AgAsF4 [P4/mmm] was studied in r2SCAN meta-GGA, where its median energy of the optical transitions equals 7.359 eV. Sn3PbO8 [Pm] (-2% biaxial strain in the (001) plane) was studied in SCAN+rVV10, where its median energy of the optical transitions equals 7.818 eV. NbTaSr4N2O6 [Amm2] was studied in r2SCAN meta-GGA, where its median energy of the optical transitions equals 6.715 eV. Within evGW0@r2SCAN, WTeO6 [P3] is found to have a median energy of the optical transitions of 6.984 eV.